Calculated properties

CrCoO4, nanosheet / DFT (PBEsol) (remark: doubtful) / largest atomic spin magnetic moment 1.646 μB
NbFeO3F2 (space group Cmcm) / r2SCAN meta-GGA / largest atomic spin magnetic moment 4.190 μB
Ru2SnPb3O9 (space group P4/mmm) / DFT (PBE) / largest atomic spin magnetic moment 1.239 μB
Co17Gd2Ca3Ge8 (space group Amm2) / PBE+U / largest atomic spin magnetic moment 7.000 μB
GaVZn4O7 (space group C2/c) / r2SCAN meta-GGA / largest atomic spin magnetic moment 1.940 μB
La2NiSnO6 (space group P21/c), spins ferromagnetic / PBEsol+U / largest atomic spin magnetic moment 1.793 μB
CeLaBr6 (space group P-6), uniaxial strain ∥ [11-20]: -2% / DFT (PBE) / largest atomic spin magnetic moment 0.957 μB / ΔE vs. the undeformed cell 1.005 meV/atom / axial stress under uniaxial loading (tensile positive) -0.449 GPa
CoTeVO6 (space group P4_2nm) / PBE+U / largest atomic spin magnetic moment 2.710 μB
SnNiO2Cl2, nanosheet, uniaxially strained by +0.75% along a shortest lattice vector / rSCAN / largest atomic spin magnetic moment 1.608 μB
MnNaAsO4 (space group Pnma) / r2SCAN meta-GGA (remark: not the ground state) / largest atomic spin magnetic moment 4.188 μB
AlGa6Ag3Gd (space group R-3c) / PBE+U / largest atomic spin magnetic moment 6.940 μB
BaMn2O4 (space group Cmcm) / r2SCAN meta-GGA / largest atomic spin magnetic moment 3.780 μB
Co4Sc3Ge4 (space group Immm) / DFT (PBE) / largest atomic spin magnetic moment 0.000 μB
Ni3Ta3B (space group Fd-3m) / DFT (PBE) / largest atomic spin magnetic moment 0.000 μB
VCl3 (space group R-3) / PBE0 (remark: not the ground state) / largest atomic spin magnetic moment 1.860 μB
GaV3Li2O8 (space group P2/c) / r2SCAN meta-GGA / largest atomic spin magnetic moment 1.640 μB
MnCdCl4, nanosheet, in-plane uniaxial ε = -2%, ⊥ shortest lattice translation / DFT (PBE) / largest atomic spin magnetic moment 4.457 μB / ΔE vs. the undeformed cell 1.399 meV/atom / in-plane uniaxial stress (+ tensile, − compressive) -0.558 N/m
Ba2SrMn3O7 (space group Pmmm) / PBE+U / largest atomic spin magnetic moment 4.170 μB
Fe2V3Si3 (space group Cmcm) / DFT (PBE) / largest atomic spin magnetic moment 0.000 μB
MnCaO2 (space group R-3m), fixed EuMnO2 cell / r2SCAN+rVV10 / largest atomic spin magnetic moment 4.545 μB
sarcopside-type Ni3P2O8 (space group P21/c) / PBE+U / largest atomic spin magnetic moment 1.823 μB
VInRb2F6 (space group P-1) / PBE+U / largest atomic spin magnetic moment 1.900 μB
Zn12MoW (space group R-3m), biaxial ε∥ = -3%, (0001) plane / DFT (PBE) / largest atomic spin magnetic moment 0.117 μB / ΔE vs. the undeformed cell 24.20 meV/atom / avg. in-plane stress (+ = tension) -7.949 GPa
SnMn3BaO9 (space group P-6c2) / PBE+U / largest atomic spin magnetic moment 3.160 μB